According to r2SCAN+rVV10 with HSE06 band edges, the AgI(110) (F-43m)/HgCdTe2(112) (P-4m2) [zincblende (110)] interface, fit 3 (remark: not checked against measurements) has a VBO (AgI − HgCdTe2) of -0.41 eV and a CBO (AgI − HgCdTe2) of 1.44 eV.
According to r2SCAN+rVV10 with HSE06 band edges, the KNiF3(100) (Pm-3m)/AlInP2(001) (P-4m2) [zincblende (100)] interface has a VBO (KNiF3 − AlInP2) of -1.82 eV and a CBO (KNiF3 − AlInP2) of 2.23 eV.
According to r2SCAN+rVV10 with HSE06 band edges, the BaI2(101) (Pnma)/CdS(110) (F-43m) interface has a VBO (BaI2 − CdS) of -0.29 eV and a CBO (BaI2 − CdS) of 1.49 eV.
At the r2SCAN+rVV10 with HSE06 band edges level, the CaGeN2(110) (I-42d)/GeSb2Te4(0001) (R-3m) interface shows a VBO (CaGeN2 − GeSb2Te4) of -0.68 eV.
At the r2SCAN+rVV10 with HSE06 band edges level, F-43m AlAs(110) on P-43m Cu3TaSe4(110) shows a VBO (AlAs − Cu3TaSe4) of 0.04 eV and a CBO (AlAs − Cu3TaSe4) of -0.37 eV.
At the r2SCAN+rVV10 with HSE06 band edges level, P4/nmm LaSF(001) on F-43m GaN(100) shows a VBO (LaSF − GaN) of -0.12 eV and a CBO (LaSF − GaN) of -0.77 eV.
According to r2SCAN+rVV10, I-42d CuGaS2(110) on I-42d CuAlS2(110) has a VBO (CuGaS2 − CuAlS2) of 0.21 eV.
At the r2SCAN+rVV10 level, the AlInAs2(112) (P-4m2) [zincblende (110)]/InGaAs2(100) (P-4m2) [zincblende (110)] interface, fit 4 (remark: not checked against measurements) shows a VBO (AlInAs2 − InGaAs2) of -0.26 eV and a CBO (AlInAs2 − InGaAs2) of 0.63 eV.
According to r2SCAN+rVV10 with HSE06 band edges, the CsO(010) (Immm)/InP(111)B (F-43m) interface has a VBO (CsO − InP) of 0.14 eV and a CBO (CsO − InP) of 1.98 eV.
At the r2SCAN+rVV10 with HSE06 band edges level, the In2O3(100) (Ia-3)/PtS(101) (P42/mmc) interface shows a VBO (In2O3 − PtS) of -2.30 eV and a CBO (In2O3 − PtS) of -1.26 eV.
At the r2SCAN+rVV10 with HSE06 band edges level, the Te(10-10) (P3121)/MgSiAs2(001) (I-42d) interface shows a VBO (Te − MgSiAs2) of 0.54 eV and a CBO (Te − MgSiAs2) of -0.81 eV.
At the r2SCAN+rVV10 with HSE06 band edges level, the Cu2CdSiS4(110) (Pmn21)/Se(10-10) (P3121) interface shows a VBO (Cu2CdSiS4 − Se) of 0.01 eV and a CBO (Cu2CdSiS4 − Se) of 0.79 eV.